Calculated properties

Crystal & Symmetry & Functional & Volume [Å³ per atom] \\
\hline
Y$_3$Pd$_2$Ag & Cmmm & DFT-r2SCAN & 22.2 \\
YCdInS$_4$ & Imma & DFT-r2SCAN & 24.4 \\
LiCe5Te8 & C2 & r²SCAN+rVV10 & 31.2 \\
CaIn2Sb2 & P63/mmc & r²SCAN+rVV10 & 31.7 \\
La$_2$YSnN & P4/mmm & r²SCAN+rVV10 & 25.0 \\
TiVCu$_4$Al$_2$ & P4/mmm & DFT-r2SCAN & 13.2 \\
Rh3S8 & R-3 & DFT-r2SCAN & 16.7 \\
LaScRuGe$_2$ & I$\bar{4}$m2 & DFT-r2SCAN & 20.3 \\
La$_2$ZnSn & P2$_1$/m & DFT-r2SCAN & 30.3 \\
C$_{13}$H$_{13}$ClCuN$_2$O$_3$ & P$\bar{1}$ & r²SCAN+rVV10 & 9.8 \\
CdIn$_2$SnBr$_6$ & P4mm & r²SCAN+rVV10 & 35.6 \\
AgAu$_{14}$Ge & Amm2 & DFT-r2SCAN & 17.6 \\